Calculated properties

C on O's site in monoclinic HfO2 in P21/c (on the O site with 3 Hf neighbours at a mean 2.08 Å, net spin 1 μB at charge +1 and 0 μB at charge 0, in a metastable form at charge 0) was studied in DFT-HSE06 (remark: it has rearranged away from the named sites; one charge is never the lowest (negative U); the host also self-traps holes; such energies were too low in their lab check), where its vertical emission energy if radiative (hole capture at charge 0) equals 1.94 eV and its vertical photoionization energy (hole release from charge +1) equals 4.77 eV.